DFT results

Cs2LaBiTe4 (No. 10) / r²SCAN+D4 / E_form -1.23 eV atom⁻¹